Formula & Method & Valence offset (film less substrate) [eV] & Conduction offset (film less substrate) [eV] \\
\hline
P-4m2 CdZnTe2(100) [zincblende (110)]/P63mc BeO(10-10) heterostructure & r²SCAN+rVV10 with HSE06 band edges & 3.49 & -4.58 \\
R-3m Sb2Te3(0001)/Fm-3m SrF2(111) heterostructure & r²SCAN+rVV10 with HSE06 band edges & 4.70 & -4.16 \\
Immm Sr2PdO3(101)/I41/amd ScPO4(100) heterostructure & r²SCAN+rVV10 with HSE06 band edges & 3.40 & -1.28 \\
I-42d CuInSe2(103)/I-42d AgInSe2(101) heterostructure & r²SCAN+rVV10 with HSE06 band edges & 0.413 & 0.272 \\
Fm-3m PbSe(110)/Ama2 Sr2GeSe4(010) heterostructure, lattice match 2 & r²SCAN+rVV10 with HSE06 band edges & 0.587 & -1.73 \\
Cmcm BaPdS2(010) on Fm-3m NaCl(110), fit 2 & r²SCAN+rVV10 with HSE06 band edges & 2.88 & -2.60 \\
R-3m Ba2PCl(01-12) on P63/mmc MoTe2(0001), fit 2 & r²SCAN+rVV10 with HSE06 band edges & 0.609 & 1.22 \\
R-3m CdCN2(01-12)/Pm-3m SrMnO3(100) heterostructure & r²SCAN+rVV10 with HSE06 band edges & 0.549 & 2.20 \\
F-43m ZnSe(110)/Pnma Bi2S3(100) heterostructure & r²SCAN+rVV10 with HSE06 band edges & 0.630 & 1.35 \\
I-42d CuAlTe2(110)/Pnma LaLuO3(100) heterostructure, lattice match 2 & r²SCAN+rVV10 with HSE06 band edges & 2.77 & -1.67 \\
Fm-3m BaO(100)/P63/mmc CuScO2(11-20) heterostructure & r²SCAN+rVV10 with HSE06 band edges & -0.892 & -1.32 \\
R3m InSe(0001)/P4mm BaTiO3(100) heterostructure & r²SCAN+rVV10 with HSE06 band edges & 1.57 & -0.595 \\